compound & symmetry & system & method & remark & result \\
\hline
Mg$_3$Pt$_3$Al$_2$ & No. 193 & cadmium at the aluminum position (Cd$_{Al}$), 1 in 8 & r2SCAN & - & density of states within about 0.4 eV of the Fermi level 0.357 states/eV per atom \\
ScIr$_6$Si$_4$ & No. 187 & neutral iridium vacancy (V$_{Ir}$) (4-fold site), 33-atom cell & r2SCAN+rVV10 & - & density of states within about 0.4 eV of the Fermi level 0.317 states/eV per atom \\
Ba2SrCaTe4 & P2/m & Br substituting for Te (next to 3 Ba, 2 Ca and 1 Sr), 1 in 16 & vdW-DF-C09 & doubtful: it includes the strain energy of another functional's geometry & substitution energy -0.02 eV \\
Mg2CdHgTe4 & Amm2 & I substituting for Te (next to 1 Cd, 1 Hg and 2 Mg), 1 in 16 & rVV10 & doubtful: it includes the strain energy of another functional's geometry & substitution energy -0.02 eV \\
TaCrAlC & No. 187 & (11$\bar{2}$0)-oriented surface, 4.5 Å film & PET-OMat-S (machine-learned potential) & - & surface energy 2.47 J/m² \\
MgLaPtGe$_2$ & No. 119 & neutral germanium vacancy (V$_{Ge}$), 25-atom cell & HSE06 & - & density of states within about 0.4 eV of the Fermi level 0.313 states/eV per atom \\
BaSc2O4 & I41/amd & - & HSE06 & - & computed widest gap near the Fermi level 4.853 eV; computed gap between filled and empty levels 4.853 eV \\
SmOF & No. 62 & (001)-oriented surface, 6.8 Å film & PBEsol & - & surface energy 0.72 J/m² \\
Y$_8$IrZn$_2$ & No. 12 & (110)-oriented surface, 9.6 Å film & HSE06 & doubtful: it includes the strain energy of another functional's geometry & surface energy 1.03 J/m² \\
CsZn4As3 & P4/mmm & neutral As vacancy (V_As) (4-fold site), 32-atom supercell, elemental reference states & r2SCAN+SOC & - & formation energy 2.30 eV \\
Sr$_2$AuSb & No. 225 & (110)-oriented surface, 8.2 Å film & r2SCAN & - & computed smallest direct gap 0.470 eV \\
HgGaTeI & P3m1 & sheet, 1 layer & rVV10 & - & formation energy -0.32 eV per atom \\
HfTi$_5$In$_6$ & No. 71 & - & r2SCAN+SOC & - & formation energy -0.26 eV per atom \\
MnNi3Ga2 & P-3m1 & (11-20) surface, 8.1 Å film & HSE06 & - & density of states within about 0.2 eV of the Fermi level 0.252 states/eV per atom; spin polarisation near the Fermi level -2.82 %; largest spin moment on one atom 4.335 μB \\
ZrIrAs & No. 189 & - & PET-MAD-S 1.6 (machine-learned potential) & - & formation energy -0.91 eV per atom \\
Pd$_{12}$Zn$_3$Bi & No. 123 & aluminum at the zinc position (Al$_{Zn}$) (site 2 of 2), 1 in 6 & AM05 & - & density of states within about 0.4 eV of the Fermi level 0.755 states/eV per atom \\
YHf$_5$N$_6$ & No. 12 & (010)-oriented surface, 4.8 Å film & HSEsol & - & density of states within about 0.2 eV of the Fermi level 0.497 states/eV per atom \\
MnRhCoGa & No. 216 & - & r2SCAN & without LO-TO splitting & highest zone-center phonon 253 cm⁻¹ \\
SnGe$_2$ & No. 63 & (001)-oriented surface, 13.7 Å film, hydrogen-capped & LDA & - & computed band gap 0.00 eV \\
TiAl$_7$ & No. 12 & - & HSEsol & - & density of states within about 0.4 eV of the Fermi level 0.401 states/eV per atom \\
Sb$_2$OS$_2$ & No. 36 & (110)-oriented surface, 3.7 Å film & r2SCAN & - & ionization energy 5.88 eV \\
NiAs-type AlAs & No. 194 & chlorine at the arsenic position (Cl$_{As}$), 1 in 18 & HSE06 & - & density of states within about 0.4 eV of the Fermi level 0.110 states/eV per atom \\
MoSSe & - & antimony at the selenium position (Sb$_{Se}$) in a sheet, 1 in 12 & HISS & doubtful & ionization energy 6.04 eV \\
NiCN$_2$ & No. 63 & neutral carbon antisite on the nitrogen site (C$_{N}$), 32-atom cell, from the pure elements & PBEsol & - & formation energy 1.57 eV \\
Co2AuCuSn4 & P-3m1 & (11-20) surface, 10.1 Å film & r2SCAN+SOC & doubtful: it includes the strain energy of another functional's geometry & surface energy 1.19 J/m² \\
Ca$_2$ZnNSb & No. 123 & neutral zinc antisite on the calcium site (Zn$_{Ca}$), 30-atom cell & LDA & - & density of states within about 0.4 eV of the Fermi level 0.134 states/eV per atom \\
NiTi$_2$O$_5$ & No. 63 & (001)-oriented surface, 9.8 Å film & r2SCAN & - & surface energy 1.39 J/m² \\
InAlBSb$_3$ & No. 44 & neutral indium vacancy (V$_{In}$), 30-atom cell, from the pure elements & PBEsol & - & formation energy 0.37 eV \\
Sr$_3$LaFe$_4$O$_{12}$ & No. 229 & - & PBEsol & doubtful & spin polarisation near the Fermi level -47.51 % \\
Ir$_2$Co$_3$Ag & No. 156 & (11$\bar{2}$0)-oriented surface, 6.6 Å film & HSE06 & - & computed band gap 0.00 eV \\
GeSb$_2$Te$_4$ & No. 12 & - & HSE06 & - & computed band gap 0.57 eV \\
SrScPt$_2$Zn & No. 119 & (100)-oriented surface, 4.2 Å film & r2SCAN & - & mean distance to the nearest neighbour 2.622 Å; distance between the film's outermost nuclei 2.498 Å; shortest distance between two atoms 2.486 Å \\